DFT results

Within MACE-MPA-0 (machine-learned potential), Cu<sub>2</sub>FeSnS<sub>4</sub> (Fmm2, No. 42) (+1.5% [100] uniaxial strain) is found to have an energy relative to the unstrained cell of 0.887 meV/atom and a uniaxial stress, positive in tension of 0.945 GPa.

Fe<sub>3</sub>PtPdNi (Amm2, No. 38) (+0.8% [100] uniaxial strain) was studied in SevenNet-0 (machine-learned potential), where its energy relative to the unstrained cell equals 0.381 meV/atom and its uniaxial stress, positive in tension equals 1.147 GPa.

Within rev-vdW-DF2, PdSe<sub>2</sub>O<sub>5</sub> (C2/c, No. 15) ((010) biaxial strain, ε<sub>∥</sub> = -3%, ε<sub>⊥</sub> = 0) is found to have an energy relative to the unstrained cell of 6.587 meV/atom and a mean in-plane stress, positive in tension of -2.298 GPa.

Al<sub>3</sub>NPAs (P3m1, No. 156) (uniaxially strained by +2.4% along [0001], zero transverse strain) was studied in PET-OMat-S+D3(BJ) (machine-learned potential), where its energy relative to the unstrained cell equals 6.606 meV/atom and its uniaxial stress, positive in tension equals 4.925 GPa.

SnGe<sub>3</sub>Si<sub>8</sub> (P3m1, No. 156) (-1% [0001] uniaxial strain) was studied in GFN1-xTB (tight binding), where its energy relative to the unstrained cell equals 0.862 meV/atom and its uniaxial stress, positive in tension equals -1.218 GPa.

Within spline MEAM (force field), Ta (Im-3m) (+3% biaxial strain in the (110) plane) is found to have an energy relative to the unstrained cell of 30.63 meV/atom and a mean in-plane stress, positive in tension of 8.354 GPa.

ordered In<sub>0.75</sub>Al<sub>0.25</sub>N (R3m, No. 160) ((10-10) biaxial strain, ε<sub>∥</sub> = -3%, ε<sub>⊥</sub> = 0) was studied in SevenNet-0 (machine-learned potential), where its energy relative to the unstrained cell equals 28.55 meV/atom and its mean in-plane stress, positive in tension equals -11.16 GPa.

Pb2HfTiO6 (Fm-3m) (+0.75% biaxial strain in the (001) plane) was studied in SevenNet-l3i5 (machine-learned potential), where its energy relative to the unstrained cell equals 1.469 meV/atom and its mean in-plane stress, positive in tension equals 2.311 GPa.

Co<sub>3</sub>Ni<sub>3</sub>Sn<sub>4</sub>S<sub>4</sub> (Cm, No. 8) ((001) biaxial strain, ε<sub>∥</sub> = +1.6%, ε<sub>⊥</sub> = 0) was studied in PET-OMat-S (machine-learned potential), where its energy relative to the unstrained cell equals 4.702 meV/atom and its mean in-plane stress, positive in tension equals 2.758 GPa.

Co<sub>2</sub>PdNi<sub>4</sub> (R-3m, No. 166) ((0001) biaxial strain, ε<sub>∥</sub> = +2.4%, ε<sub>⊥</sub> = 0) was studied in EAM (force field), where its energy relative to the unstrained cell equals 15.23 meV/atom and its mean in-plane stress, positive in tension equals 7.973 GPa.

NaLaZr2O6 (I-42m) (+2% biaxial strain in the (001) plane) was studied in PET-MAD-S 1.6+D3(BJ) (machine-learned potential), where its energy relative to the unstrained cell equals 9.572 meV/atom and its mean in-plane stress, positive in tension equals 5.520 GPa.

orthorhombic CaHfO<sub>3</sub> (Pnma, No. 62) ((100) biaxial strain, ε<sub>∥</sub> = +1.5%, ε<sub>⊥</sub> = 0) was studied in PET-OMat-S (machine-learned potential), where its energy relative to the unstrained cell equals 6.374 meV/atom and its mean in-plane stress, positive in tension equals 5.083 GPa.

TaNbO5 (Pm) (+1.5% biaxial strain in the (001) plane, other dimensions held) was studied in MACE-MPA-0 (machine-learned potential) (remark: doubtful), where its energy relative to the unstrained cell equals 9.789 meV/atom and its mean in-plane stress, positive in tension equals 7.035 GPa.

Within SevenNet-l3i5 (machine-learned potential), LuNi<sub>5</sub> (P6/mmm, No. 191) (under +3.38% shear between [0001] and [11-20]) is found to have an energy relative to the unstrained cell of 3.032 meV/atom and a shear stress of 2.178 GPa.

Within MACE-MPA-0 (machine-learned potential), LaYAl<sub>2</sub>O<sub>6</sub> (R32, No. 155) ((0001) biaxial strain, ε<sub>∥</sub> = +1.6%, ε<sub>⊥</sub> = 0) is found to have an energy relative to the unstrained cell of 8.208 meV/atom and a mean in-plane stress, positive in tension of 7.364 GPa.

LiInO2 (R-3m) (+1.5% uniaxial strain along [0001]) was studied in PBE+D3(BJ), where its energy relative to the unstrained cell equals 1.017 meV/atom and its uniaxial stress, positive in tension equals 1.954 GPa.